Relaxed structures from a DFT study of these cases:
- a regular Si-Si bond with added O near the interface of SiO2 on relaxed Si0.25Ge0.75(001)
- a regular Si-Si bond near the interface of SiO2 on relaxed Si0.25Ge0.75(001)

They can include metastable forms and reference structures, such as a clean host or a free molecule. Learned potentials proposed many of the starting structures, and made any amorphous part.

A periodic cell (Ge70H4O73Si66), relaxed in r2SCAN:
213
Lattice="11.2212 0 0 0 11.2212 0 0.0683 0.5976 30.4881" pbc="T T T"
O 10.573 5.536 0.084
O 3.427 0.304 0.241
O 11.072 0.354 0.335
Ge 1.654 7.422 0.437
Ge 6.657 1.186 0.502
Si 4.804 4.791 0.641
Si 6.763 6.258 0.566
O 6.446 7.845 0.71
Si 0.875 1.544 0.813
Si 10.057 10.373 0.809
Si 9.645 4.456 0.867
O 4.833 9.685 0.981
Si 2.708 0.493 1.752
Ge 2.915 5.816 1.811
Ge 5.67 2.957 1.928
Si 5.676 8.65 1.909
Ge 0.103 8.659 1.93
Ge 8.327 0.2 2.025
Ge 11.018 3.063 2.157
Ge 8.309 5.737 2.259
Ge 4.153 1.633 3.312
Ge 1.458 4.436 3.319
Ge 4.255 7.245 3.302
Ge 1.597 10.057 3.256
Ge 9.843 7.285 3.372
Ge 7.044 9.921 3.412
Ge 9.684 1.601 3.531
Ge 7.014 4.222 3.571
Ge 0.04 0.143 4.723
Ge 5.563 0.156 4.729
Si 2.821 3.033 4.749
Si 2.891 8.646 4.73
Ge 0.018 5.816 4.755
Ge 5.569 5.762 4.789
Si 8.478 8.623 4.817
Si 8.42 2.966 4.989
Ge 1.429 1.611 6.12
Ge 7.057 7.188 6.141
Ge 1.452 7.253 6.117
Ge 6.981 1.538 6.215
Si 4.17 4.384 6.172
Si 9.857 4.401 6.191
Si 4.214 9.99 6.152
Si 9.861 9.991 6.16
Ge 2.832 0.172 7.543
Ge 5.625 8.613 7.535
Ge 0.023 2.999 7.56
Ge 5.576 2.995 7.574
Ge 2.809 5.797 7.551
Ge 8.455 5.781 7.574
Ge 0.018 8.614 7.567
Ge 8.458 11.361 7.567
Ge 4.195 1.59 9.013
Ge 9.837 1.587 8.986
Ge 1.435 4.375 8.997
Ge 7.048 4.356 8.993
Ge 4.217 7.211 8.97
Ge 9.825 7.209 9.007
Ge 1.447 9.989 9.004
Ge 7.051 9.968 8.993
Si 2.837 3.008 10.398
Si 8.466 2.979 10.381
Ge 11.212 5.75 10.402
Ge 5.604 5.77 10.379
Si 2.854 8.598 10.39
Si 8.428 8.6 10.393
Ge 5.635 11.388 10.402
Ge 11.239 11.389 10.415
Si 9.803 9.97 11.741
Ge 1.459 1.621 11.797
Ge 7.082 1.607 11.79
Si 9.819 4.334 11.778
Si 4.21 4.376 11.768
Ge 1.451 7.164 11.758
Ge 7.025 7.192 11.771
Si 4.238 9.97 11.757
Ge 8.418 5.728 13.141
Ge 11.18 8.551 13.087
Ge 2.905 11.395 13.15
Ge 11.24 3.014 13.22
Ge 5.654 3.061 13.162
Ge 2.825 5.721 13.208
Ge 5.585 8.578 13.192
Ge 8.482 11.371 13.188
Ge 1.393 9.964 14.418
Ge 9.836 7.088 14.548
Ge 4.342 1.609 14.582
Ge 9.845 1.603 14.639
Ge 4.146 7.187 14.64
Ge 7.087 9.918 14.581
Ge 1.451 4.341 14.732
Ge 7 4.463 14.686
Si 8.512 8.522 15.931
Si 2.667 8.598 15.914
Si 8.431 3.022 15.99
Ge 0.089 11.349 15.959
Ge 5.762 11.365 16
Si 2.887 2.871 16.055
Ge 11.24 5.816 16.132
Ge 5.571 5.919 16.153
Ge 3.775 10.367 17.035
Si 2.046 0.857 17.139
Si 10.315 9.507 17.105
Si 0.839 7.831 17.247
Si 7.23 1.542 17.341
Si 4.28 4.288 17.395
Si 7.076 7.381 17.441
Ge 9.907 4.207 17.495
H 10.932 3.163 17.964
O 8.445 0.898 18.281
O 7.754 6.273 18.414
Si 5.566 2.651 18.547
O 3.322 5.063 18.527
O 6.514 8.551 18.466
H 3.98 10.004 18.502
O 9.9 9.924 18.649
O 1.872 0.798 18.802
O 1.033 7.7 18.894
O 4.376 1.601 18.987
Si 8.896 5.495 19.252
Si 9.031 11.079 19.377
Si 2.944 1.575 19.74
O 0.913 5.216 19.663
Si 2.4 4.614 19.783
O 9.964 6.599 19.8
O 2.292 3.031 19.881
O 6.258 3.146 19.927
Si 0.348 6.704 19.972
Si 6.68 9.161 19.96
O 7.726 10.387 20.049
O 10.006 0.602 20.46
O 8.172 4.811 20.544
O 5.233 9.684 20.502
Si 6.725 4.238 21.003
O 5.598 5.397 21.035
O 7.182 8.009 21.005
O 3.213 0.978 21.202
O 2.996 5.114 21.188
O 4.008 7.49 21.274
O 0.721 7.179 21.466
Si 4.251 5.956 21.716
Si 4.448 8.972 21.739
Si 10.59 11.446 21.937
O 3.143 9.794 22.194
O 10.077 9.931 22.152
O 0.978 11.431 22.202
O 6.825 3.465 22.407
Si 2.588 11.311 22.389
Si 6.969 7.981 22.614
O 5.567 8.771 22.925
O 9.931 1.222 23.017
Si 0.55 6.895 23.044
O 6.921 6.459 23.143
O 11.046 5.474 23.307
O 4.265 5.806 23.326
O 8.183 8.658 23.394
Si 9.706 9.128 23.492
O 10.796 7.982 23.715
O 3.153 0.576 23.829
O 1.968 6.962 23.803
Si 6.586 3.026 23.939
O 5.223 2.191 24.147
Si 9.366 1.945 24.344
O 9.898 3.447 24.336
O 7.755 1.996 24.355
Si 3.237 6.256 24.497
Si 10.181 4.993 24.586
Si 7.212 5.909 24.646
O 6.607 4.409 24.806
O 8.816 5.833 24.795
O 9.743 10.071 24.767
Si 4.1 1.318 24.92
O 2.809 4.945 25.323
O 3.957 7.316 25.48
O 9.851 1.217 25.707
O 3.153 2.365 25.699
O 6.57 6.979 25.695
O 11.053 5.178 25.927
Si 10.265 10.908 26.004
O 4.754 11.532 26.034
O 0.656 10.796 26.158
Si 3.229 3.814 26.388
Si 5.23 7.529 26.46
O 5.231 9.089 26.923
O 4.693 4.101 27.001
O 9.592 10.286 27.341
Si 4.514 10.508 27.291
O 2.908 10.347 27.441
Si 10.775 5.035 27.504
O 2.243 3.824 27.644
Si 1.448 10.997 27.562
O 9.244 5.463 27.828
O 5.094 6.601 27.783
O 1.427 1.343 27.91
O 10.976 3.496 28.004
Si 5.286 5.034 28.173
O 0.575 6.057 28.25
O 6.836 4.567 28.29
Si 1.202 2.858 28.39
Si 10.28 9.726 28.693
O 0.619 10.204 28.706
O 10.32 8.122 28.837
O 5.031 11.038 28.764
Si 8.128 5.253 28.967
Si 0.164 7.051 29.468
O 4.543 4.834 29.599
O 7.594 6.656 29.605
H 7.408 2.302 29.733
O 9.467 10.365 29.928
O 1.437 2.953 29.974
O 8.763 4.363 30.184
H 2.726 9.032 30.377
Si 4.954 11.476 30.353

A periodic cell (Ge70H4O73Si66), relaxed in r2SCAN:
213
Lattice="11.2212 0 0 0 11.2212 0 0.0683 0.5976 30.4881" pbc="T T T"
Si 6.285 7.44 0.044
H 2.727 8.38 0.029
O 5.247 6.175 0.147
O 10.457 5.741 0.169
O 11.207 0.258 0.436
Ge 6.744 1.005 0.441
Si 4.508 4.758 0.547
Ge 1.687 7.393 0.546
O 3.853 10.676 0.546
Si 1.055 1.452 0.768
Si 10.14 10.323 0.902
Si 9.43 4.785 0.976
Si 2.938 0.226 1.739
Ge 5.751 2.963 1.761
Ge 2.842 5.734 1.946
Ge 10.994 3.088 2.02
Ge 0.159 8.61 2.04
Ge 8.39 0.129 2.072
Si 6.543 7.763 2.306
Ge 8.258 6.035 2.596
Ge 4.293 1.575 3.229
Ge 1.705 9.985 3.313
Ge 1.432 4.32 3.38
Ge 4.428 7.055 3.36
Ge 9.793 1.566 3.498
Ge 7.213 9.771 3.466
Ge 7.067 4.167 3.559
Ge 10.044 7.271 3.631
Ge 0.135 0.096 4.738
Si 2.897 2.913 4.719
Si 3.049 8.553 4.728
Ge 5.665 11.277 4.692
Ge 5.605 5.581 4.91
Ge 0.148 5.715 4.904
Si 8.505 2.902 4.959
Si 8.631 8.607 4.991
Ge 1.513 1.542 6.141
Ge 7.082 1.451 6.195
Si 4.206 4.227 6.239
Si 9.902 4.327 6.239
Ge 7.131 7.103 6.175
Ge 1.612 7.182 6.169
Si 4.308 9.932 6.16
Si 9.994 9.983 6.264
Ge 0.091 2.931 7.581
Ge 5.654 2.869 7.596
Ge 2.907 5.708 7.613
Ge 8.513 5.711 7.62
Ge 5.702 8.548 7.554
Ge 0.146 8.551 7.605
Ge 2.909 11.32 7.559
Ge 8.545 11.331 7.619
Ge 4.26 1.507 9.044
Ge 9.909 1.549 9.034
Ge 1.484 4.315 9.027
Ge 7.096 4.283 9.014
Ge 4.299 7.153 9.006
Ge 9.899 7.156 9.018
Ge 1.535 9.933 9.046
Ge 7.119 9.914 9.008
Si 2.892 2.946 10.412
Si 8.521 2.935 10.412
Ge 0.039 5.695 10.423
Ge 5.671 5.71 10.408
Si 2.924 8.536 10.422
Si 8.493 8.547 10.403
Ge 0.081 11.332 10.442
Ge 5.693 11.316 10.428
Ge 1.508 1.575 11.82
Ge 7.127 1.557 11.802
Si 4.251 4.329 11.778
Si 9.859 4.299 11.804
Ge 1.491 7.116 11.769
Ge 7.084 7.149 11.787
Si 4.292 9.917 11.785
Si 9.851 9.922 11.757
Ge 11.217 8.5 13.1
Ge 0.053 2.973 13.232
Ge 5.693 3.015 13.165
Ge 2.855 5.675 13.21
Ge 8.463 5.695 13.168
Ge 5.634 8.532 13.21
Ge 2.946 11.345 13.165
Ge 8.52 11.325 13.195
Ge 1.416 9.924 14.424
Ge 4.368 1.578 14.581
Ge 9.861 1.572 14.641
Ge 9.865 7.064 14.578
Ge 4.155 7.158 14.631
Ge 7.118 9.892 14.597
Ge 1.469 4.317 14.738
Ge 7.019 4.434 14.686
Si 2.684 8.565 15.925
Ge 0.097 11.313 15.948
Si 2.903 2.843 16.038
Si 8.442 2.993 15.988
Si 8.53 8.501 15.954
Ge 5.773 11.339 16.001
Ge 5.567 5.891 16.129
Ge 0.046 5.792 16.157
Ge 3.785 10.346 17.029
Si 2.053 0.832 17.105
Si 10.325 9.496 17.132
Si 7.203 1.543 17.336
Si 0.854 7.821 17.273
Si 4.252 4.293 17.377
Si 7.045 7.361 17.415
Ge 9.911 4.18 17.493
H 10.92 3.137 17.995
O 8.399 0.885 18.282
O 7.695 6.22 18.366
Si 5.539 2.675 18.54
O 3.25 5.09 18.459
O 6.47 8.514 18.453
H 3.977 10.004 18.501
O 9.909 9.95 18.666
O 1.857 0.78 18.762
O 1.039 7.712 18.927
O 4.357 1.618 18.983
Si 8.866 5.494 19.203
Si 8.987 11.073 19.379
Si 2.903 1.595 19.693
Si 2.342 4.629 19.724
O 0.851 5.232 19.662
O 9.912 6.644 19.693
O 2.229 3.045 19.785
O 6.236 3.185 19.912
Si 6.625 9.135 19.945
Si 0.283 6.721 19.963
O 7.691 10.342 20.027
O 9.907 0.64 20.476
O 8.155 4.856 20.521
O 5.183 9.689 20.471
Si 6.703 4.292 20.974
O 5.561 5.439 21.018
O 7.092 7.983 21.005
O 2.966 5.103 21.125
O 3.134 1.02 21.167
O 3.916 7.511 21.218
O 0.537 7.172 21.485
Si 4.188 5.981 21.667
Si 4.363 8.992 21.695
Si 10.492 11.508 21.954
O 3.069 9.835 22.146
O 0.884 11.443 22.145
O 9.931 10.021 22.215
Si 2.49 11.345 22.332
O 6.855 3.542 22.381
Si 6.856 7.976 22.612
O 5.459 8.778 22.898
O 9.899 1.321 23.043
Si 0.391 6.948 23.074
O 6.797 6.473 23.189
O 4.159 5.849 23.277
O 10.882 5.554 23.436
O 8.066 8.654 23.385
Si 9.559 9.187 23.532
O 1.845 7.007 23.744
O 10.696 8.084 23.748
O 3.008 0.66 23.766
O 5.117 2.265 23.936
Si 6.516 3.062 23.876
O 7.645 1.998 24.324
Si 9.259 2 24.363
O 9.732 3.52 24.421
Si 3.122 6.322 24.43
Si 10.018 5.061 24.71
Si 7.055 5.927 24.698
Si 4.031 1.411 24.773
O 6.496 4.404 24.801
O 9.478 10.101 24.829
O 8.653 5.902 24.914
O 2.714 5.022 25.28
O 3.805 7.441 25.367
O 3.162 2.45 25.644
O 9.733 1.261 25.724
O 6.362 6.951 25.759
O 4.758 11.593 25.791
O 0.506 10.755 26.046
Si 10.115 10.942 26.011
O 10.856 5.217 26.077
Si 3.156 3.896 26.342
Si 5.017 7.617 26.419
O 5.124 9.188 26.812
O 4.601 4.247 26.985
Si 4.452 10.648 27.079
O 2.842 10.53 27.214
O 9.528 10.378 27.412
Si 1.355 11.085 27.392
O 2.099 3.873 27.54
O 1.184 1.442 27.643
Si 10.619 5.136 27.668
O 4.69 6.77 27.767
O 9.134 5.702 28.027
O 10.849 3.604 28.199
Si 5.031 5.234 28.19
Si 1.096 2.896 28.32
O 6.626 5.103 28.416
O 0.528 6.07 28.372
O 4.955 11.334 28.475
O 0.646 10.321 28.635
Si 10.32 9.811 28.704
O 10.412 8.212 28.808
Si 7.907 5.819 29.085
O 4.23 4.78 29.534
Si 0.17 7.134 29.541
O 7.521 7.366 29.543
H 7.614 2.125 29.729
O 1.569 2.755 29.855
O 5.717 9.457 29.994
O 9.545 10.365 30.001
Si 5.254 11.05 30.069
O 8.358 4.911 30.371

A periodic cell (Ge70H4O73Si66, charge -2), relaxed in r2SCAN:
213
Lattice="11.2212 0 0 0 11.2212 0 0.0683 0.5976 30.4881" pbc="T T T"
O 10.597 5.53 0.051
O 11.106 0.31 0.32
O 3.557 11.142 0.387
Ge 6.672 1.141 0.492
O 5.641 5.705 0.503
Ge 1.646 7.409 0.492
O 5.331 9.299 0.455
Si 4.498 4.553 0.665
Si 6.989 6.604 0.703
Si 0.96 1.457 0.804
Si 10.075 10.354 0.833
Si 9.676 4.478 0.891
Si 5.939 8.443 1.725
Si 2.753 0.363 1.79
Ge 5.623 2.865 1.907
Ge 2.804 5.753 1.877
Ge 8.342 0.175 2.03
Ge 0.098 8.647 1.965
Ge 11.056 3.004 2.102
Ge 8.41 5.745 2.342
Ge 4.309 7.227 3.209
Ge 4.14 1.571 3.334
Ge 1.595 10.022 3.299
Ge 1.405 4.386 3.378
Ge 7.045 9.847 3.361
Ge 9.701 1.589 3.516
Ge 6.983 4.202 3.519
Ge 9.896 7.283 3.466
Ge 0.044 0.138 4.741
Ge 5.58 0.1 4.706
Si 2.825 3.006 4.749
Si 2.942 8.601 4.704
Ge 0.031 5.784 4.825
Ge 5.57 5.75 4.759
Si 8.477 8.619 4.831
Si 8.411 2.956 4.955
Ge 1.442 1.594 6.136
Ge 1.501 7.228 6.121
Ge 7.06 7.16 6.139
Si 4.238 9.95 6.149
Ge 6.994 1.501 6.188
Si 4.181 4.366 6.157
Si 9.841 4.369 6.209
Si 9.86 9.985 6.168
Ge 5.654 8.603 7.529
Ge 2.852 11.36 7.542
Ge 0.035 2.993 7.562
Ge 5.588 2.969 7.556
Ge 2.849 5.784 7.553
Ge 8.456 5.761 7.587
Ge 0.04 8.598 7.557
Ge 8.48 11.368 7.563
Ge 4.205 1.576 9.012
Ge 9.85 1.583 8.993
Ge 7.05 4.334 8.999
Ge 1.452 4.374 8.997
Ge 4.247 7.202 8.977
Ge 9.838 7.201 9.007
Ge 1.461 9.969 9.012
Ge 7.071 9.968 8.986
Si 2.856 3.007 10.398
Si 8.483 2.977 10.388
Ge 5.627 5.763 10.388
Ge 11.231 5.757 10.406
Si 2.88 8.594 10.39
Si 8.451 8.607 10.392
Ge 0.044 11.389 10.41
Ge 5.656 11.389 10.403
Si 9.838 9.97 11.739
Ge 1.472 1.625 11.798
Ge 7.095 1.608 11.804
Si 9.828 4.35 11.779
Si 4.233 4.369 11.776
Ge 1.477 7.168 11.759
Ge 7.048 7.197 11.772
Si 4.248 9.977 11.756
Ge 11.206 8.556 13.094
Ge 2.932 11.414 13.14
Ge 0.036 3.035 13.212
Ge 5.683 3.076 13.179
Ge 2.85 5.724 13.207
Ge 8.437 5.74 13.159
Ge 5.606 8.592 13.186
Ge 8.517 11.382 13.183
Ge 1.415 9.981 14.422
Ge 4.358 1.62 14.591
Ge 9.868 1.624 14.641
Ge 9.857 7.104 14.57
Ge 4.157 7.209 14.639
Ge 7.115 9.934 14.583
Ge 1.469 4.355 14.733
Ge 7.012 4.477 14.718
Si 8.539 8.536 15.945
Si 2.676 8.613 15.929
Si 8.447 3.035 15.998
Ge 0.105 11.362 15.97
Ge 5.79 11.385 16.002
Si 2.906 2.888 16.058
Ge 0.046 5.844 16.147
Ge 5.585 5.952 16.154
Ge 3.798 10.389 17.035
Si 2.069 0.872 17.136
Si 10.334 9.517 17.116
Si 7.239 1.56 17.348
Si 0.848 7.858 17.27
Si 4.279 4.322 17.385
Si 7.079 7.419 17.445
Ge 9.926 4.229 17.495
H 10.934 3.196 18.028
O 8.447 0.94 18.327
O 7.737 6.301 18.432
Si 5.574 2.695 18.52
O 3.32 5.11 18.529
O 6.533 8.581 18.502
H 3.996 10.038 18.509
O 9.917 9.954 18.665
O 1.889 0.825 18.807
O 1.061 7.741 18.932
O 4.4 1.644 19.017
Si 8.905 5.53 19.233
Si 9.042 11.102 19.386
Si 2.955 1.615 19.731
O 0.912 5.252 19.698
Si 2.402 4.65 19.777
O 9.963 6.645 19.791
O 2.292 3.067 19.887
O 6.276 3.211 19.898
Si 0.344 6.744 19.98
Si 6.699 9.185 19.989
O 7.757 10.397 20.093
O 10.011 0.631 20.478
O 5.257 9.722 20.539
O 8.196 4.863 20.552
Si 6.748 4.281 20.983
O 7.172 8.024 21.047
O 5.616 5.436 21.067
O 3.2 1.014 21.203
O 3.007 5.14 21.189
O 4.01 7.523 21.284
O 0.671 7.205 21.498
Si 4.254 5.986 21.718
Si 4.453 9.004 21.753
Si 10.581 11.465 21.945
O 3.148 9.828 22.207
O 10.04 9.962 22.178
O 0.966 11.426 22.2
O 6.87 3.492 22.383
Si 2.575 11.341 22.376
Si 6.946 7.994 22.65
O 9.951 1.253 23.036
O 5.551 8.794 22.959
Si 0.503 6.931 23.072
O 6.882 6.482 23.209
O 4.245 5.841 23.332
O 10.978 5.527 23.367
O 8.164 8.658 23.432
Si 9.673 9.164 23.52
O 3.103 0.632 23.821
O 1.93 6.972 23.811
O 10.788 8.044 23.762
Si 6.587 3.029 23.894
O 5.206 2.211 24.042
O 7.725 1.967 24.331
Si 9.338 1.965 24.344
O 9.804 3.488 24.322
Si 3.207 6.277 24.495
Si 10.116 5.018 24.636
Si 7.158 5.906 24.701
O 6.596 4.384 24.802
O 9.659 10.126 24.782
Si 4.109 1.354 24.865
O 8.762 5.869 24.876
O 2.797 4.956 25.314
O 3.898 7.351 25.48
O 9.835 1.265 25.719
O 3.232 2.402 25.714
O 6.48 6.917 25.784
O 4.797 11.537 25.92
O 10.986 5.127 25.983
Si 10.234 10.946 26.008
O 0.625 10.794 26.102
Si 3.253 3.855 26.397
Si 5.143 7.545 26.497
O 5.218 9.12 26.88
O 4.703 4.212 27.015
Si 4.52 10.559 27.202
O 2.911 10.414 27.333
O 9.593 10.33 27.358
Si 1.44 11.027 27.491
O 2.226 3.835 27.617
Si 10.736 5.058 27.573
O 1.37 1.379 27.797
O 9.216 5.521 27.903
O 4.9 6.699 27.859
O 10.969 3.538 28.122
O 0.589 6.082 28.234
Si 5.164 5.141 28.264
Si 1.208 2.864 28.388
O 6.745 4.879 28.46
O 5.042 11.155 28.626
Si 10.314 9.747 28.69
O 0.65 10.237 28.661
O 10.375 8.144 28.794
Si 8.102 5.497 29.081
Si 0.199 7.074 29.468
O 4.3 4.738 29.573
H 7.415 2.314 29.737
O 7.798 6.985 29.706
O 1.562 2.833 29.95
O 9.497 10.342 29.938
O 8.662 4.51 30.257
Si 5.091 11.339 30.269
H 2.753 9.003 30.467

A periodic cell (Ge70H4O73Si66, charge -2), relaxed in r2SCAN:
213
Lattice="11.2212 0 0 0 11.2212 0 0.0683 0.5976 30.4881" pbc="T T T"
H 2.686 8.385 0.037
O 10.627 5.499 0.071
O 3.482 0.137 0.287
Si 7.654 7.313 0.43
O 11.101 0.254 0.525
Ge 6.659 1.172 0.525
Ge 1.675 7.356 0.543
Si 3.713 3.806 0.573
Si 0.903 1.49 0.827
O 5.027 9.483 0.766
Si 10.029 10.284 0.849
Si 9.667 4.5 0.933
O 6.025 7.174 0.901
Si 2.765 0.508 1.757
Ge 5.608 3.008 1.838
Ge 2.862 5.677 1.877
Si 5.551 8.398 1.861
Ge 8.275 0.101 2.032
Ge 0.092 8.602 1.988
Ge 11.027 3.025 2.154
Ge 8.4 5.887 2.252
Ge 4.228 1.612 3.321
Ge 6.987 9.748 3.337
Ge 1.584 10.072 3.255
Ge 7.003 4.313 3.43
Ge 1.395 4.4 3.4
Ge 4.101 7.212 3.357
Ge 9.633 1.575 3.497
Ge 9.93 7.238 3.504
Ge 11.226 0.143 4.715
Si 2.824 2.988 4.746
Ge 5.542 5.762 4.749
Ge 5.571 11.286 4.709
Si 8.477 8.594 4.827
Si 2.821 8.654 4.775
Si 8.366 3.003 4.903
Ge 0.027 5.763 4.884
Ge 1.417 1.586 6.12
Ge 7.034 7.163 6.135
Ge 6.979 1.525 6.157
Si 4.173 4.364 6.156
Si 9.802 4.357 6.215
Ge 1.45 7.237 6.186
Si 4.191 9.97 6.17
Si 9.841 9.986 6.164
Ge 5.571 2.964 7.549
Ge 5.614 8.595 7.537
Ge 2.816 0.161 7.554
Ge 8.449 0.151 7.553
Ge 11.23 2.975 7.561
Ge 2.834 5.779 7.57
Ge 8.42 5.759 7.585
Ge 11.211 8.604 7.586
Ge 4.181 1.588 9.011
Ge 9.828 1.574 8.995
Ge 7.024 4.331 8.997
Ge 1.424 4.364 8.992
Ge 4.223 7.197 8.994
Ge 9.794 7.197 9.014
Ge 1.432 9.976 9.014
Ge 7.041 9.97 8.982
Si 2.829 3.009 10.401
Si 8.458 2.972 10.387
Ge 11.2 5.743 10.399
Ge 5.599 5.752 10.397
Si 2.845 8.588 10.399
Si 8.41 8.604 10.397
Ge 5.622 11.383 10.399
Ge 11.227 11.378 10.425
Ge 1.452 1.619 11.798
Ge 7.07 1.601 11.792
Si 9.812 4.331 11.783
Si 4.197 4.371 11.783
Ge 1.438 7.157 11.761
Ge 7.019 7.187 11.776
Si 4.229 9.968 11.761
Si 9.791 9.966 11.75
Ge 8.416 5.729 13.148
Ge 11.172 8.55 13.093
Ge 11.236 3.012 13.225
Ge 5.647 3.057 13.17
Ge 2.814 5.722 13.217
Ge 5.578 8.576 13.194
Ge 2.898 11.396 13.153
Ge 8.474 11.374 13.194
Ge 1.385 9.968 14.423
Ge 4.333 1.61 14.591
Ge 9.839 1.606 14.646
Ge 9.831 7.09 14.556
Ge 4.134 7.193 14.644
Ge 7.077 9.922 14.583
Ge 1.444 4.342 14.741
Ge 6.993 4.464 14.691
Si 8.509 8.534 15.932
Si 2.66 8.606 15.92
Si 8.425 3.025 15.999
Ge 0.086 11.357 15.972
Ge 5.753 11.364 16.007
Si 2.885 2.878 16.069
Ge 11.239 5.822 16.141
Ge 5.564 5.929 16.155
Ge 3.765 10.373 17.048
Si 10.313 9.511 17.111
Si 2.043 0.868 17.154
Si 7.22 1.542 17.341
Si 0.838 7.84 17.251
Si 4.277 4.302 17.405
Si 7.065 7.401 17.431
Ge 9.898 4.221 17.501
H 10.914 3.181 17.999
O 8.425 0.894 18.297
O 7.753 6.31 18.417
Si 5.573 2.67 18.549
O 3.321 5.075 18.546
O 6.494 8.572 18.459
H 3.961 10.013 18.518
O 9.893 9.923 18.66
O 1.877 0.818 18.822
O 1.049 7.718 18.902
O 4.384 1.63 19.017
Si 8.9 5.531 19.243
Si 9.023 11.078 19.384
O 0.908 5.236 19.68
Si 2.948 1.597 19.757
Si 2.395 4.634 19.8
O 9.969 6.635 19.795
O 2.289 3.051 19.911
O 6.301 3.161 19.916
Si 0.352 6.731 19.978
Si 6.664 9.163 19.957
O 7.725 10.377 20.069
O 10.003 0.616 20.456
O 8.176 4.868 20.545
O 5.222 9.693 20.509
Si 6.749 4.251 21.003
O 7.145 7.989 20.987
O 5.576 5.363 21.065
O 3.22 0.996 21.217
O 2.978 5.147 21.206
O 4.03 7.497 21.333
O 0.721 7.215 21.471
Si 4.247 5.952 21.758
Si 4.459 8.993 21.768
Si 10.597 11.463 21.931
O 10.084 9.945 22.131
O 3.162 9.823 22.232
O 0.986 11.44 22.199
O 6.927 3.47 22.392
Si 2.595 11.34 22.412
Si 6.961 7.969 22.601
O 5.598 8.815 22.936
O 9.949 1.25 23.006
O 6.862 6.457 23.141
Si 0.564 6.929 23.053
O 11.046 5.514 23.3
O 8.219 8.596 23.339
O 4.242 5.776 23.363
Si 9.71 9.137 23.469
O 10.833 8.033 23.731
O 3.14 0.637 23.846
O 1.985 6.995 23.799
Si 6.636 3.024 23.914
O 5.283 2.158 24.022
O 7.814 2.029 24.384
Si 9.425 1.962 24.361
O 9.981 3.457 24.355
Si 3.236 6.293 24.535
Si 10.187 5.022 24.585
Si 7.183 5.9 24.641
O 8.787 5.812 24.73
O 9.654 10.109 24.717
O 6.582 4.397 24.787
Si 4.156 1.38 24.886
O 2.774 5.03 25.406
O 3.986 7.379 25.457
O 9.928 1.205 25.696
O 3.298 2.493 25.657
O 6.571 6.967 25.698
O 11.017 5.294 25.926
O 0.681 10.677 26.018
Si 10.291 10.87 25.958
O 4.835 11.607 25.982
Si 3.286 3.897 26.443
Si 5.253 7.587 26.458
O 5.323 9.167 26.819
O 4.723 4.282 27.047
Si 4.58 10.561 27.224
O 9.66 10.234 27.294
O 2.973 10.363 27.275
Si 1.496 10.965 27.404
Si 10.752 5.058 27.506
O 1.409 1.33 27.631
O 2.292 3.77 27.681
O 10.982 3.482 27.848
O 5.072 6.756 27.821
O 9.222 5.426 27.861
Si 1.165 2.787 28.273
Si 5.235 5.204 28.294
O 0.592 6.031 28.254
O 6.776 4.756 28.467
O 0.724 10.21 28.601
Si 10.384 9.735 28.663
O 5.049 11.083 28.695
O 10.426 8.137 28.84
Si 8.129 5.399 29.072
Si 0.234 7.036 29.495
O 4.374 5.014 29.615
O 7.786 6.879 29.585
H 7.448 2.263 29.762
O 1.284 2.725 29.85
O 9.594 10.47 29.835
O 8.72 4.462 30.273
Si 5.028 11.407 30.33
